First-principles data

With AM05, we obtain for MgCu2GeSe4 [I-42m] a volume of 23.2 Å³ per atom.

Calculations on Cd3Hg3S2Se4 [P-3m1] with PBEsol yield a volume of 21.6 Å³ per atom.